Simulation summary

- amorphous InGaZnO4 (cooled at 270 K/ps), O atom (bonded to 2 In, 1 Ga and 1 Zn; 3.04 Å from the defect) at interstitial H (charge -1; as a hydroxyl; nearest metals Zn at 2.4 Å, Ga at 2.4 Å, Ga at 2.5 Å, In at 2.7 Å and Zn at 2.7 Å): r2SCAN (remark: such values missed their lab check; a learned potential made the glass; the structure isn't a minimum in HSE06; it may ionize in a larger cell; metals trap two of the electrons, and in HSE06 such forms are almost never as stable as charge +1) ¹⁷O NMR quadrupolar coupling parameter C_Q 2.33 MHz, η_Q 0.82
- amorphous In-Ga-Zn-O (In:Ga:Zn = 1:2:1), O atom (bonded to 1 In and 2 Ga; 2.53 Å from the defect) at interstitial H (charge -1; as H on metal; nearest metals Ga at 1.5 Å, Ga at 2.7 Å, In at 2.8 Å, Ga at 3.0 Å and Ga at 3.0 Å): r2SCAN (remark: such values missed their lab check; a learned potential made the glass; usually not the lowest form at this charge; includes a lasting rearrangement of the glass) ¹⁷O NMR quadrupolar coupling parameter C_Q 6.64 MHz, η_Q 0.09
- a-InZnO (In:Zn = 1:1), O atom (bonded to 2 In and 1 Zn; 2.87 Å from the defect) at an O vacancy (charge 0; the missing O was bonded to 4 In; nearest metals In at 1.7 Å, In at 2.2 Å, In at 2.3 Å, In at 2.6 Å and Zn at 3.1 Å): LAK on r2SCAN geometries (remark: such values missed their lab check; a learned potential made the glass; includes a lasting rearrangement of the glass) ¹⁷O NMR quadrupolar coupling parameter C_Q 4.49 MHz
- a-GaZnO (Ga:Zn = 1:2), O atom (bonded to 1 Ga and 2 Zn; 2.89 Å from the defect) at an O vacancy holding one H (charge +1; as H on metal; the missing O was bonded to 2 Ga and 1 Zn; nearest metals Ga at 1.8 Å, Zn at 1.9 Å, Zn at 2.5 Å, Ga at 3.2 Å and Zn at 3.6 Å): HSE06 on r2SCAN geometries (remark: such values missed their lab check; a learned potential made the glass; includes a lasting rearrangement of the glass) ¹⁷O NMR quadrupolar coupling parameter C_Q 5.28 MHz
- amorphous In-Ga-Zn-O (In:Ga:Zn = 2:1:3), O atom (bonded to 3 In and 1 Zn; 3.08 Å from the defect) at an O vacancy (charge +2; the missing O was bonded to 2 In and 2 Zn; nearest metals Zn at 2.5 Å, Zn at 2.5 Å, In at 2.5 Å, In at 3.0 Å and Zn at 3.1 Å): LAK on r2SCAN geometries (remark: such values missed their lab check; a learned potential made the glass) ¹⁷O NMR quadrupolar coupling parameter C_Q 3.56 MHz
- amorphous In-Ga-Zn oxide (In:Ga:Zn = 3:1:1), O atom (bonded to 2 Ga and 1 Zn; 2.90 Å from the defect) at interstitial H (charge -1; as H on metal; nearest metals Zn at 1.7 Å, In at 1.9 Å, Zn at 2.5 Å, Ga at 3.0 Å and In at 3.1 Å): r2SCAN (remark: such values missed their lab check; a learned potential made the glass; usually not the lowest form at this charge) ¹⁷O NMR quadrupolar coupling parameter C_Q 4.61 MHz, η_Q 0.49
- amorphous In-Ga-Zn oxide (In:Ga:Zn = 2:1:1), O atom (bonded to 1 In, 2 Ga and 1 Zn; to 2 Ga and 1 Zn without the defect; 3.95 Å from the defect) at an O vacancy holding two H (charge 0; as two H on metals; the missing O was bonded to 4 In; nearest metals In at 1.9 Å, In at 2.4 Å, In at 2.6 Å, In at 3.5 Å and In at 3.6 Å): r2SCAN (remark: such values missed their lab check; a learned potential made the glass; includes a lasting rearrangement of the glass) ¹⁷O NMR quadrupolar coupling parameter C_Q 2.72 MHz, η_Q 0.79
- amorphous In-Ga-Zn oxide (In:Ga:Zn = 5:1:6), O atom (bonded to 2 In and 2 Zn; 3.27 Å from the defect) at interstitial H (charge -1; as a hydroxyl; nearest metals In at 2.5 Å, In at 2.6 Å, Zn at 2.6 Å, Zn at 2.7 Å and In at 2.9 Å): LAK on r2SCAN geometries (remark: such values missed their lab check; a learned potential made the glass; it may ionize in a larger cell; metals trap two of the electrons, and in HSE06 such forms are almost never as stable as charge +1; includes a lasting rearrangement of the glass) ¹⁷O NMR quadrupolar coupling parameter C_Q -2.89 MHz
- amorphous In-Ga-Zn-O (In:Ga:Zn = 3:1:2), O atom (bonded to 2 In and 2 Zn; 2.84 Å from the defect) at an O vacancy holding one H (charge +1; as H on metal; the missing O was bonded to 3 In and 1 Zn; nearest metals Zn at 1.7 Å, In at 2.2 Å, In at 2.5 Å, In at 2.6 Å and In at 3.4 Å): LAK on r2SCAN geometries (remark: such values missed their lab check; a learned potential made the glass; includes a lasting rearrangement of the glass; the sign means little, as η is near 1) ¹⁷O NMR quadrupolar coupling parameter C_Q -1.35 MHz
- amorphous In-Ga-Zn-O (In:Ga:Zn = 4:1:1), O atom (bonded to 1 In and 2 Ga; 3.80 Å from the defect) at an O vacancy holding one H (charge +1; as H on metal; the missing O was bonded to 3 In and 1 Ga; nearest metals In at 2.1 Å, Ga at 2.2 Å, In at 2.3 Å, In at 2.7 Å and Zn at 3.0 Å): HSE06 on r2SCAN geometries (remark: such values missed their lab check; a learned potential made the glass) ¹⁷O NMR quadrupolar coupling parameter C_Q 4.71 MHz
- amorphous In-Ga-Zn-O (In:Ga:Zn = 10:1:1), O atom (bonded to 2 In and 2 Ga at 1.97 to 2.27 Å), quenched sample no. 3, free of defects: HSE06 on r2SCAN geometries (remark: such values missed their lab check; a learned potential made the glass) ¹⁷O NMR quadrupolar coupling parameter C_Q 1.82 MHz
- a-InZnO (In:Zn = 1:5), O atom (bonded to 4 Zn at 1.99 to 2.12 Å), quenched sample no. 1, free of defects: LAK on r2SCAN geometries (remark: such values missed their lab check; a learned potential made the glass) ¹⁷O NMR quadrupolar coupling parameter C_Q -2.20 MHz
- amorphous In-Zn oxide (In:Zn = 1:3), O atom (bonded to 1 In and 3 Zn; 3.83 Å from the defect) at an O vacancy (charge 0; the missing O was bonded to 3 In and 1 Zn; nearest metals In at 2.0 Å, In at 2.0 Å, In at 2.7 Å, Zn at 2.7 Å and Zn at 2.9 Å): r2SCAN (remark: such values missed their lab check; a learned potential made the glass; it may ionize in a larger cell) ¹⁷O NMR quadrupolar coupling parameter C_Q -2.77 MHz, η_Q 0.74
- amorphous In-Ga-Zn oxide (In:Ga:Zn = 1:1:2), O atom (bonded to 2 Ga and 1 Zn; 3.22 Å from the defect) at interstitial H (charge +1; as a hydroxyl; nearest metals Zn at 2.5 Å, Zn at 2.6 Å, Zn at 2.6 Å, Zn at 2.9 Å and Zn at 3.0 Å): LAK on r2SCAN geometries (remark: such values missed their lab check; a learned potential made the glass; includes a lasting rearrangement of the glass) ¹⁷O NMR quadrupolar coupling parameter C_Q 5.83 MHz
- amorphous In-Ga-Zn oxide (In:Ga:Zn = 2:2:1), O atom (bonded to 3 In and 1 Ga; 2.94 Å from the defect) at interstitial H (charge -1; as H on metal; nearest metals Ga at 1.6 Å, In at 1.9 Å, Ga at 2.7 Å, Zn at 3.1 Å and Ga at 3.2 Å): r2SCAN (remark: such values missed their lab check; a learned potential made the glass; usually not the lowest form at this charge; the sign means little, as η is near 1) ¹⁷O NMR quadrupolar coupling parameter C_Q 2.99 MHz, η_Q 0.93
- a-InGaO (In:Ga = 1:1), O atom (bonded to 3 Ga; 2.53 Å from the defect) at an O vacancy holding two H (charge +2; as one H on metal and a hydroxyl; the missing O was bonded to 1 In and 2 Ga; nearest metals Ga at 1.6 Å, In at 2.1 Å, Ga at 2.7 Å, Ga at 3.0 Å and In at 3.2 Å): LAK on r2SCAN geometries (remark: such values missed their lab check; a learned potential made the glass) ¹⁷O NMR quadrupolar coupling parameter C_Q 4.29 MHz